Calculated properties

Calculations on the Cu(i)–In(Hf) center in monoclinic HfO2 (ground-state configuration in each charge state) with r2SCAN meta-GGA (remark: not checked against measurements) yield a lowest eigenvalue of the elastic dipole tensor in charge state 0 (positive for lattice expansion) of 7.8 eV, an intermediate principal elastic dipole component, charge 0 (sign convention: positive = expansive) of 9.6 eV and a highest principal component of the elastic dipole tensor, P_max (charge state 0, positive for expansion of the host) of 14.6 eV.
With r2SCAN meta-GGA, we obtain for the Sr(Zr)–N(O) center in monoclinic ZrO2 (P2_1/c) (ground-state configuration in each charge state) (remark: the supercell may bias an open shell's anisotropy; not checked against measurements) a minimum principal component of the elastic dipole tensor, charge state +2, Fermi level at the valence band maximum (positive for expansion) of 14.0 eV, a median eigenvalue of P_ij for q = +2 and E_F = E_v (positive = lattice expansion) of 17.1 eV and a largest elastic dipole eigenvalue at charge +2, Fermi energy at the valence-band maximum (positive if the lattice expands) of 25.9 eV.
With DD-r2SCAN, we obtain for the Ca(Al)–C(N) center in wurtzite AlN (ground-state configuration in each charge state) (remark: the pair may not be bound; not checked against measurements) a minimum principal component of the elastic dipole tensor, charge state -2, Fermi level at the valence band maximum (positive for expansion) of 2.7 eV, a median eigenvalue of P_ij for q = -2 and E_F = E_v (positive = lattice expansion) of 36.2 eV and a largest elastic dipole eigenvalue at charge -2, Fermi energy at the valence-band maximum (positive if the lattice expands) of 36.2 eV.
With r2SCAN meta-GGA, we obtain for Ni(i) in sinoite (Si2N2O) (lowest-energy structure on the migration pathway) (remark: a rival form or path lies close; not checked against measurements) a lowest eigenvalue of the elastic dipole tensor in charge state 0 (positive for lattice expansion) of -2.3 eV, an intermediate principal elastic dipole component, charge 0 (sign convention: positive = expansive) of 0.2 eV and a highest principal component of the elastic dipole tensor, P_max (charge state 0, positive for expansion of the host) of 0.7 eV.
Calculations on the O(i)–S(O) center in low quartz (SiO2) (ground-state configuration in each charge state) with DD-r2SCAN (remark: not checked against measurements) yield a minimum principal component of the elastic dipole tensor, charge state -2, Fermi level at the valence band maximum (positive for expansion) of 9.7 eV, a median eigenvalue of P_ij for q = -2 and E_F = E_v (positive = lattice expansion) of 11.5 eV and a largest elastic dipole eigenvalue at charge -2, Fermi energy at the valence-band maximum (positive if the lattice expands) of 18.6 eV.
Calculations on the V(N)–F(N) center in c-BN (lowest-energy structure on the migration pathway) with DFT (PBEsol) (remark: the pair may not be bound; a rival form or path lies close; not checked against measurements) yield a minimum principal component of the elastic dipole tensor, charge state +3, Fermi level at the valence band maximum (positive for expansion) of 8.7 eV, a median eigenvalue of P_ij for q = +3 and E_F = E_v (positive = lattice expansion) of 9.4 eV and a largest elastic dipole eigenvalue at charge +3, Fermi energy at the valence-band maximum (positive if the lattice expands) of 10.3 eV.
Calculations on the O(i)–Be(Si) center in 4H-SiC (ground-state configuration in each charge state) with r2SCAN meta-GGA (remark: not checked against measurements) yield a minimum principal component of the elastic dipole tensor, charge state -1, Fermi level at the valence band maximum (positive for expansion) of 4.2 eV, a median eigenvalue of P_ij for q = -1 and E_F = E_v (positive = lattice expansion) of 6.1 eV and a largest elastic dipole eigenvalue at charge -1, Fermi energy at the valence-band maximum (positive if the lattice expands) of 25.3 eV.
Calculations on Hf on In's site next to a vacancy of In in bixbyite In2O3 (Ia-3) (in its lowest form at each charge) with HSE06 hybrid DFT (remark: not checked against measurements) yield a minimum principal component of the elastic dipole tensor, charge state -2, Fermi level at the valence band maximum (positive for expansion) of 3.0 eV, a median eigenvalue of P_ij for q = -2 and E_F = E_v (positive = lattice expansion) of 4.7 eV and a largest elastic dipole eigenvalue at charge -2, Fermi energy at the valence-band maximum (positive if the lattice expands) of 8.9 eV.
With r2SCAN meta-GGA, we obtain for C on Al's site next to Ca on Al's site in α-Al2O3 (R-3c) (in its lowest form at each charge) (remark: not checked against measurements) a lowest eigenvalue of the elastic dipole tensor in charge state 0 (positive for lattice expansion) of 15.7 eV, an intermediate principal elastic dipole component, charge 0 (sign convention: positive = expansive) of 23.0 eV and a highest principal component of the elastic dipole tensor, P_max (charge state 0, positive for expansion of the host) of 24.4 eV.
With DD-r2SCAN, we obtain for the Ti(Ga)–Li(Ga) center in beta-Ga2O3 (ground-state configuration in each charge state) (remark: not checked against measurements) a minimum principal component of the elastic dipole tensor, charge state -1, Fermi level at the valence band maximum (positive for expansion) of 4.1 eV, a median eigenvalue of P_ij for q = -1 and E_F = E_v (positive = lattice expansion) of 4.6 eV and a largest elastic dipole eigenvalue at charge -1, Fermi energy at the valence-band maximum (positive if the lattice expands) of 5.2 eV.
With DD-r2SCAN, we obtain for the V(Sc)–N(O) center in cubic Sc2O3 (Ia-3) (ground-state configuration in each charge state) (remark: not checked against measurements) a minimum principal component of the elastic dipole tensor, charge state +4, Fermi level at the valence band maximum (positive for expansion) of 6.5 eV, a median eigenvalue of P_ij for q = +4 and E_F = E_v (positive = lattice expansion) of 12.5 eV and a largest elastic dipole eigenvalue at charge +4, Fermi energy at the valence-band maximum (positive if the lattice expands) of 19.3 eV.
With HSE06 hybrid DFT, we obtain for the P(In)–P(In) center in ZB InP (ground-state configuration in each charge state) a lowest eigenvalue of the elastic dipole tensor in charge state 0 (positive for lattice expansion) of -20.3 eV, an intermediate principal elastic dipole component, charge 0 (sign convention: positive = expansive) of -11.3 eV and a highest principal component of the elastic dipole tensor, P_max (charge state 0, positive for expansion of the host) of -0.8 eV.
With r2SCAN meta-GGA, we obtain for the S(Si)–As(Si) center in diamond cubic Si (ground-state configuration in each charge state) a lowest eigenvalue of the elastic dipole tensor in charge state 0 (positive for lattice expansion) of -2.5 eV, an intermediate principal elastic dipole component, charge 0 (sign convention: positive = expansive) of -2.5 eV and a highest principal component of the elastic dipole tensor, P_max (charge state 0, positive for expansion of the host) of 9.2 eV.
With r2SCAN meta-GGA, we obtain for Sn on Ga's site next to a vacancy of Ga in wurtzite GaN (P63mc) (in its lowest form at each charge) (remark: not checked against measurements) a minimum principal component of the elastic dipole tensor, charge state -2, Fermi level at the valence band maximum (positive for expansion) of 8.9 eV, a median eigenvalue of P_ij for q = -2 and E_F = E_v (positive = lattice expansion) of 10.3 eV and a largest elastic dipole eigenvalue at charge -2, Fermi energy at the valence-band maximum (positive if the lattice expands) of 11.8 eV.
Calculations on Ta(i) in zinc-blende GaAs (ground-state configuration in each charge state) with HSE06 hybrid DFT yield a minimum principal component of the elastic dipole tensor, charge state +1, Fermi level at the valence band maximum (positive for expansion) of 4.4 eV, a median eigenvalue of P_ij for q = +1 and E_F = E_v (positive = lattice expansion) of 7.1 eV and a largest elastic dipole eigenvalue at charge +1, Fermi energy at the valence-band maximum (positive if the lattice expands) of 7.1 eV.
With r2SCAN meta-GGA, we obtain for Mn(Al) in rhombohedral LaAlO3 (ground-state configuration in each charge state) (remark: rough, as the host's stress is far from linear; the supercell may bias an open shell's anisotropy; not checked against measurements) a minimum principal component of the elastic dipole tensor, charge state +1, Fermi level at the valence band maximum (positive for expansion) of 1.0 eV, a median eigenvalue of P_ij for q = +1 and E_F = E_v (positive = lattice expansion) of 1.5 eV and a largest elastic dipole eigenvalue at charge +1, Fermi energy at the valence-band maximum (positive if the lattice expands) of 1.5 eV.
Calculations on the V(Zn)–Be(Zn) center in zinc-blende ZnS (F-43m) (lowest-energy structure on the migration pathway) with DFT (PBEsol) (remark: not checked against measurements) yield a minimum principal component of the elastic dipole tensor, charge state -2, Fermi level at the valence band maximum (positive for expansion) of -11.2 eV, a median eigenvalue of P_ij for q = -2 and E_F = E_v (positive = lattice expansion) of -10.8 eV and a largest elastic dipole eigenvalue at charge -2, Fermi energy at the valence-band maximum (positive if the lattice expands) of -9.9 eV.
Calculations on Si on Ga's site next to Si on Ga's site in zinc-blende GaP (F-43m) (in its lowest form at each charge) with HSE06 hybrid DFT (remark: not checked against measurements) yield a minimum principal component of the elastic dipole tensor, charge state +1, Fermi level at the valence band maximum (positive for expansion) of -8.2 eV, a median eigenvalue of P_ij for q = +1 and E_F = E_v (positive = lattice expansion) of -7.7 eV and a largest elastic dipole eigenvalue at charge +1, Fermi energy at the valence-band maximum (positive if the lattice expands) of 5.1 eV.
With r2SCAN meta-GGA, we obtain for the N(Ge)–In(Ge) center in diamond-cubic Ge (Fd-3m) (ground-state configuration in each charge state) a minimum principal component of the elastic dipole tensor, charge state -1, Fermi level at the valence band maximum (positive for expansion) of -6.3 eV, a median eigenvalue of P_ij for q = -1 and E_F = E_v (positive = lattice expansion) of -4.2 eV and a largest elastic dipole eigenvalue at charge -1, Fermi energy at the valence-band maximum (positive if the lattice expands) of -4.2 eV.
Calculations on In on Sn's site next to N on O's site in rutile SnO2 (P42/mnm) (in its lowest form at each charge) with DD-r2SCAN (remark: the supercell may bias an open shell's anisotropy; not checked against measurements) yield a minimum principal component of the elastic dipole tensor, charge state +3, Fermi level at the valence band maximum (positive for expansion) of 4.1 eV, a median eigenvalue of P_ij for q = +3 and E_F = E_v (positive = lattice expansion) of 18.6 eV and a largest elastic dipole eigenvalue at charge +3, Fermi energy at the valence-band maximum (positive if the lattice expands) of 23.1 eV.
Calculations on the Ti(Hf)–F(O) center in zircon-type HfSiO4 (ground-state configuration in each charge state) with HSE06 hybrid DFT (remark: not checked against measurements) yield a minimum principal component of the elastic dipole tensor, charge state +1, Fermi level at the valence band maximum (positive for expansion) of -11.9 eV, a median eigenvalue of P_ij for q = +1 and E_F = E_v (positive = lattice expansion) of -7.6 eV and a largest elastic dipole eigenvalue at charge +1, Fermi energy at the valence-band maximum (positive if the lattice expands) of -3.7 eV.
Calculations on the H(i)–Ga(Sb) center in GaSb-I (ground-state configuration in each charge state) with HSE06 hybrid DFT (remark: not checked against measurements) yield a minimum principal component of the elastic dipole tensor, charge state -1, Fermi level at the valence band maximum (positive for expansion) of 0.4 eV, a median eigenvalue of P_ij for q = -1 and E_F = E_v (positive = lattice expansion) of 0.4 eV and a largest elastic dipole eigenvalue at charge -1, Fermi energy at the valence-band maximum (positive if the lattice expands) of 2.2 eV.
Calculations on Ta on Au's site next to a vacancy of Au in Au (Fm-3m) (in the lowest form on its migration path) with DFT (PBEsol) (remark: this method missed its lab check) yield a lowest principal elastic dipole moment (positive sign: defect expands the lattice) of -7.7 eV, an intermediate eigenvalue of the elastic dipole tensor (positive for lattice expansion) of -7.2 eV and a largest principal value of the elastic dipole tensor (positive for lattice expansion) of -7.2 eV.
Calculations on the V(Nb)–Sn(Nb) center in bcc Nb (lowest-energy structure on the migration pathway) with RPBE (remark: a rival form or path lies close; the same calculation in PBEsol missed its lab check) yield a lowest principal elastic dipole moment (positive sign: defect expands the lattice) of -6.7 eV, an intermediate eigenvalue of the elastic dipole tensor (positive for lattice expansion) of -3.7 eV and a largest principal value of the elastic dipole tensor (positive for lattice expansion) of -3.7 eV.
With HSE06 hybrid DFT, we obtain for Zn on Al's site in zinc-blende AlAs (F-43m) (in its lowest form at each charge) (remark: not checked against measurements) a lowest eigenvalue of the elastic dipole tensor in charge state 0 (positive for lattice expansion) of -3.8 eV, an intermediate principal elastic dipole component, charge 0 (sign convention: positive = expansive) of 2.5 eV and a highest principal component of the elastic dipole tensor, P_max (charge state 0, positive for expansion of the host) of 2.5 eV.
With r2SCAN meta-GGA, we obtain for the Mg(Si)–B(Si) center in β-Si3N4 (ground-state configuration in each charge state) (remark: the pair may not be bound; not checked against measurements) a minimum principal component of the elastic dipole tensor, charge state -3, Fermi level at the valence band maximum (positive for expansion) of 1.6 eV, a median eigenvalue of P_ij for q = -3 and E_F = E_v (positive = lattice expansion) of 9.2 eV and a largest elastic dipole eigenvalue at charge -3, Fermi energy at the valence-band maximum (positive if the lattice expands) of 9.7 eV.
Calculations on the V(O)–Hf(Y) center in cubic Y2O3 (Ia-3) (ground-state configuration in each charge state) with DD-r2SCAN (remark: a doubtful electronic state; not checked against measurements) yield a minimum principal component of the elastic dipole tensor, charge state -1, Fermi level at the valence band maximum (positive for expansion) of -3.8 eV, a median eigenvalue of P_ij for q = -1 and E_F = E_v (positive = lattice expansion) of 0.5 eV and a largest elastic dipole eigenvalue at charge -1, Fermi energy at the valence-band maximum (positive if the lattice expands) of 2.7 eV.
With HSE06 hybrid DFT, we obtain for the V(Mg)–Al(Mg) center in rock-salt MgO (ground-state configuration in each charge state) (remark: the supercell may bias an open shell's anisotropy; not checked against measurements) a minimum principal component of the elastic dipole tensor, charge state +1, Fermi level at the valence band maximum (positive for expansion) of -3.7 eV, a median eigenvalue of P_ij for q = +1 and E_F = E_v (positive = lattice expansion) of -2.3 eV and a largest elastic dipole eigenvalue at charge +1, Fermi energy at the valence-band maximum (positive if the lattice expands) of -0.1 eV.
With r2SCAN meta-GGA, we obtain for Sn on In's site next to a vacancy of In in CuAu-I ordered InGaAs2 (P-4m2) (an ordered alloy, in its lowest form at each charge) (remark: the spin is unsure; not checked against measurements) a lowest eigenvalue of the elastic dipole tensor in charge state 0 (positive for lattice expansion) of -12.5 eV, an intermediate principal elastic dipole component, charge 0 (sign convention: positive = expansive) of -9.7 eV and a highest principal component of the elastic dipole tensor, P_max (charge state 0, positive for expansion of the host) of -5.2 eV.
Calculations on the V(Hf)–Ta(Hf) center in ordered Hf0.5Zr0.5O2 (Pc) (ordered phase of the alloy, minimum-energy defect configuration at each q) with r2SCAN meta-GGA (remark: not checked against measurements) yield a minimum principal component of the elastic dipole tensor, charge state -1, Fermi level at the valence band maximum (positive for expansion) of -7.3 eV, a median eigenvalue of P_ij for q = -1 and E_F = E_v (positive = lattice expansion) of 0.3 eV and a largest elastic dipole eigenvalue at charge -1, Fermi energy at the valence-band maximum (positive if the lattice expands) of 7.1 eV.
Calculations on Be on C's site next to Be on C's site in C (Fd-3m) (in its lowest form at each charge) with DD-r2SCAN yield a minimum principal component of the elastic dipole tensor, charge state -1, Fermi level at the valence band maximum (positive for expansion) of 3.8 eV, a median eigenvalue of P_ij for q = -1 and E_F = E_v (positive = lattice expansion) of 24.1 eV and a largest elastic dipole eigenvalue at charge -1, Fermi energy at the valence-band maximum (positive if the lattice expands) of 32.9 eV.